Calculated properties

Formula, Theory, Remark, "Energy barrier for penetration through the sheet from above, measured from the landing site [eV]", "Crossing barrier from the lower face to the upper face, with the landed adatom as initial state [eV]"
one Sb atom on free-standing monolayer 1T-PtSe2 with one Pt vacancy, HSE06+rVV10 on r²SCAN+rVV10 geometries, "not checked against measurements; a trap on the path costs more to leave; from below, a trap on the path costs more to leave; the highest hop lies on one face, not in the crossing", 0.73, 3.01